Task: estimate the r²SCAN result for AgAuSe in P21/m.
Answer: bulk modulus 44 GPa

Task: estimate the r²SCAN result for Mo6MgSe8 in P-1, #2.
Answer: volume 21 Å³ per atom

Task: estimate the HSE06 result for chalcopyrite BeSiAs2 in I-42d, #122.
Answer: calculated band gap 1.6 eV

Q: What does r²SCAN+rVV10 give for BeSiP2 in Pna21, #33?
A: The volume is 17 Å³ per atom.

Q: What does r²SCAN+rVV10 give for Cu19Ba2Li9 in P-3m1, #164?
A: The density is 4.96 g/cm³, the energy above competing phases is 27 meV/atom, the cohesive energy is 3.23 eV/atom and the states at Fermi level is 0.38 per eV per atom.

Task: estimate the r²SCAN result for Ti2W3N5 in Cm.
Answer: net magnetic moment 0.0 μB per atom

Q: What does HSE06 give for HfCuNSe in R-3m, #166?
A: The calculated band gap is 1.2 eV.

Task: estimate the TDDFT on the F centre (PBE0, in an embedded cluster) result for Mg2SeS in Pnma.
Answer: mean energy of the F centre's absorption band by TDDFT 3.09 eV, photon energy of the lowest part of the F centre's band by TDDFT 2.60 eV and splitting of the F centre's band by TDDFT 0.90 eV

Q: What does r²SCAN give for the Ga2SeS(001) surface in C2/c, #15?
A: The surface energy is 0.1 J/m².

Task: estimate the r²SCAN result for Cu2Cs2TeS in Pmmn, #59.
Answer: density 4.27 g/cm³ and cohesive energy 3.14 eV/atom

Q: What does r²SCAN+rVV10 give for VHg10Tl3K6S20 in C2, #5?
A: The density is 5.50 g/cm³, the energy above competing phases is 44 meV/atom and the cohesive energy is 2.76 eV/atom.

Q: What does r²SCAN give for Hf4AlC3 in P63/mmc?
A: The bulk modulus is 178 GPa.

Task: estimate the r²SCAN+rVV10 result for NaSiO(OH)3 in R-3.
Answer: density 2.26 g/cm³, energy above competing phases 16 meV/atom and cohesive energy 4.61 eV/atom

Task: estimate the r²SCAN result for Bi4Zn3CoHf10Cs in P4mm, #99.
Answer: largest atomic moment 1.68 μB, magnetisation 0.00 T, size of the spin polarisation at Fermi level 0.00 % and lead of parallel spins over the best other order -4 meV per magnetic atom

Task: estimate the r²SCAN+D4 result for Li3SbTe3 in Pna21, #33.
Answer: density 4.46 g/cm³ and energy above competing phases 50 meV/atom

Q: What does r²SCAN give for Pt5RhGe2 in I422, #97?
A: The net magnetic moment is 0.0 μB per atom.